Simulation summary

With r²SCAN+rVV10, we obtain for La₂AgInSe₅ [Pnma, #62] a centroid of the occupied In 5s PDOS (E_VBM = 0) of -5.83 eV, an In 5p orbital occupancy per atom of 1.6, a Se 4p orbital occupancy per atom of 4.6 and a centroid of the occupied Se 4p PDOS (E_VBM = 0) of -2.30 eV.
With r²SCAN+U+rVV10, we obtain for NaMnInCl₆ [P4₂nm, #102] a centroid of the occupied Cl 3p PDOS (E_VBM = 0) of -1.86 eV.